Calculated properties

vdW-DF-cx predicts that tetragonal thorium nitride bromide in P4/nmm has a magnetic moment per atom of 0.00 μB/atom.

PBE predicts that tetragonal KCdSb in P4/nmm has a magnetic moment per atom of 0.00 μB/atom.

r2SCAN predicts that tetragonal La₂MgNi₂ in P4/mbm has a magnetic moment per atom of 0.00 μB/atom.

r²SCAN+rVV10 predicts that monoclinic CoRhTe₂I₂ in Cm has a magnetic moment per atom of 0.00 μB/atom.

r2SCAN gives tetragonal Ir₂ZnB₂ in I4/mmm a magnetic moment per atom of 0.00 μB/atom.

PBE predicts that tetragonal TaW₂Ni in P4/nmm has a magnetic moment per atom of 0.00 μB/atom.

r2SCAN gives HfReNi2B2 in P6222 a magnetic moment per atom of 0.00 μB/atom.

r²SCAN+U predicts that orthorhombic NaFe₂F₆ in Cmmm (remark: the magnetic order is undecided) has a magnetic moment per atom of 0.11 μB/atom.

PBE predicts that tetragonal NaInTe₂ in I4̄2d has a magnetic moment per atom of 0.00 μB/atom.

r²SCAN+rVV10 predicts that tetragonal Rb₅Nb₄VO₁₅ in P4 has a magnetic moment per atom of 0.00 μB/atom.

r2SCAN gives monoclinic CrMnSi₂P₄ in Pc a magnetic moment per atom of 0.12 μB/atom.

r2SCAN predicts that orthorhombic TlBeCl₃ in Pnma has a magnetic moment per atom of 0.00 μB/atom.

r²SCAN+D4 predicts that monoclinic N₂H₂S₃Cl₄ in C2 has a magnetic moment per atom of 0.00 μB/atom.

r2SCAN gives hexagonal TmRu₃B₂ in P6/mmm (remark: 4f moments left out) a magnetic moment per atom of 0.00 μB/atom.

r2SCAN predicts that monoclinic Sc₂PtSn in P2₁/m has a magnetic moment per atom of 0.00 μB/atom.

r²SCAN+rVV10 predicts that tetragonal KHgO in I4/mmm has a magnetic moment per atom of 0.00 μB/atom.